## ordered AlSb0.75As0.25 [P-43m], H_As defect, atomically ordered alloy
DD-RSH-CAM results
distance from the H atom to its nearest neighbour, Al (charge +2): 1.62 Å
displacement of the H atom from the lattice site (charge +2): 0.87 Å
distance from the H atom to its nearest neighbour, Al (charge 0): 1.85 Å
displacement of the H atom from the lattice site (charge 0): 1.40 Å
distance from the H atom to its nearest neighbour, Al (charge -1): 1.65 Å
displacement of the H atom from the lattice site (charge -1): 1.28 Å